RhUSi₂ (space group Pnma); r²SCAN; cell volume per atom: 17.4 Å^3/atom
YCuO₂(112̄0) (P6₃/mmc) on an InP(100) (F4̄3m) substrate; r²SCAN+rVV10; work per unit area to separate the interface into two free surfaces: 1.14 J m-2; minimum distance across the interface d_min: 2.20 Å; interface dipole potential: -1.43 eV
BiS₂(101̄) (C2/m) on a Si(111) (Fd3̄m) substrate; r²SCAN+rVV10; minimum distance across the interface d_min: 2.14 Å
AlInAs₂(100) (P4̄m2) [zincblende (110)] on a Cu₂CdGeSe₄(001) (I4̄2m) substrate, lattice match 2; r²SCAN+rVV10; work per unit area to separate the interface into two free surfaces: 0.468 J m-2; minimum distance across the interface d_min: 2.45 Å; interface dipole potential: 0.351 eV